Computed values

RPBE on r²SCAN geometries predicts that Cu interstitial in a-W50Si20N30 (relaxed from the largest voids, mean over sites) (remark: the same calculation in r2SCAN missed its lab check; a learned potential made the glass; the glass settled further at some sites; other atoms move most in some hops; single hops understate the barrier to diffusion) has a barrier of the easiest single hop of 0.93 eV and a solution energy at the easiest hop's saddle (against bulk Cu) of 1.73 eV.
PBEsol on r²SCAN geometries gives Al interstitial in a-Ti47N33O20 (relaxed from the largest voids, mean over sites) (remark: the same calculation in r2SCAN missed its lab check; a learned potential made the glass; single hops understate the barrier to diffusion) a barrier of the easiest single hop of 1.12 eV and a solution energy at the easiest hop's saddle (against bulk Al) of 0.98 eV.
RPBE on r²SCAN geometries gives an extra B atom in amorphous Ta4N5 (relaxed from the largest voids, mean over sites) (remark: the same calculation in r2SCAN missed its lab check; a learned potential made the glass; the glass settled further at some sites; single hops understate the barrier to diffusion) a barrier of the easiest single hop of 1.26 eV and a solution energy at the easiest hop's saddle (against bulk B) of 1.66 eV.
r2SCAN gives an extra W atom in amorphous Pd80Si20 (relaxed from the largest voids, mean over sites) (remark: this method missed its lab check; a learned potential made the glass; single hops understate the barrier to diffusion) a barrier of the easiest single hop of 1.03 eV.
PBEsol on r²SCAN geometries gives Nb interstitial in a-Ti42C17N41 (relaxed from the largest voids, mean over sites) (remark: the same calculation in r2SCAN missed its lab check; a learned potential made the glass; single hops understate the barrier to diffusion) a barrier of the easiest single hop of 1.53 eV and a solution energy at the easiest hop's saddle (against bulk Nb) of -0.02 eV.
PBEsol on r²SCAN geometries predicts that Ga interstitial in a-Ta2N (relaxed from the largest voids, mean over sites) (remark: the same calculation in r2SCAN missed its lab check; a learned potential made the glass; other atoms move most in some hops; single hops understate the barrier to diffusion) has a barrier of the easiest single hop of 2.49 eV and a solution energy at the easiest hop's saddle (against bulk Ga) of 2.02 eV.
RPBE on r²SCAN geometries gives an extra Ag atom in amorphous Ti35Al15N50 (relaxed from the largest voids, mean over sites) (remark: the same calculation in r2SCAN missed its lab check; a learned potential made the glass; single hops understate the barrier to diffusion) a barrier of the easiest single hop of 1.49 eV and a solution energy at the easiest hop's saddle (against bulk Ag) of 3.37 eV.
RPBE on r²SCAN geometries gives Ir interstitial in a-Zr41Si11N48 (relaxed from the largest voids, mean over sites) (remark: the same calculation in r2SCAN missed its lab check; a learned potential made the glass; single hops understate the barrier to diffusion) a barrier of the easiest single hop of 1.22 eV and a solution energy at the easiest hop's saddle (against bulk Ir) of 1.24 eV.
PBEsol on r²SCAN geometries gives an extra Mo atom in amorphous Ru80P20 (relaxed from the largest voids, mean over sites) (remark: the same calculation in r2SCAN missed its lab check; a learned potential made the glass; single hops understate the barrier to diffusion) a barrier of the easiest single hop of 1.61 eV.
r2SCAN gives an extra Ta atom in amorphous TaB2 (relaxed from the largest voids, mean over sites) (remark: this method missed its lab check; a learned potential made the glass; single hops understate the barrier to diffusion) a barrier of the easiest single hop of 3.19 eV and a solution energy at the easiest hop's saddle (against bulk Ta) of 3.14 eV.
PBEsol on r²SCAN geometries predicts that Cu interstitial in a-Cu50Ta50 (relaxed from the largest voids, mean over sites) (remark: the same calculation in r2SCAN missed its lab check; a learned potential made the glass; single hops understate the barrier to diffusion) has a barrier of the easiest single hop of 0.93 eV.
PBEsol on r²SCAN geometries predicts that Au interstitial in a-W2N (relaxed from the largest voids, mean over sites) (remark: the same calculation in r2SCAN missed its lab check; a learned potential made the glass; other atoms move most in some hops; the glass settled further at some sites; single hops understate the barrier to diffusion) has a barrier of the easiest single hop of 2.33 eV and a solution energy at the easiest hop's saddle (against bulk Au) of 2.47 eV.
PBEsol on r²SCAN geometries predicts that an extra Re atom in amorphous Ru50Ta50 (relaxed from the largest voids, mean over sites) (remark: the same calculation in r2SCAN missed its lab check; a learned potential made the glass; single hops understate the barrier to diffusion) has a barrier of the easiest single hop of 1.48 eV.
RPBE on r²SCAN geometries gives Ag interstitial in a-Ti42C17N41 (relaxed from the largest voids, mean over sites) (remark: the same calculation in r2SCAN missed its lab check; a learned potential made the glass; the glass settled further at some sites; single hops understate the barrier to diffusion) a barrier of the easiest single hop of 0.98 eV and a solution energy at the easiest hop's saddle (against bulk Ag) of 2.65 eV.
r2SCAN predicts that Cu interstitial in a-TaB2 (relaxed from the largest voids, mean over sites) (remark: this method missed its lab check; a learned potential made the glass; other atoms move most in some hops; single hops understate the barrier to diffusion) has a barrier of the easiest single hop of 1.78 eV and a solution energy at the easiest hop's saddle (against bulk Cu) of 2.41 eV.
PBEsol on r²SCAN geometries gives an extra V atom in amorphous WN (relaxed from the largest voids, mean over sites) (remark: the same calculation in r2SCAN missed its lab check; a learned potential made the glass; single hops understate the barrier to diffusion) a barrier of the easiest single hop of 1.38 eV and a solution energy at the easiest hop's saddle (against bulk V) of 0.05 eV.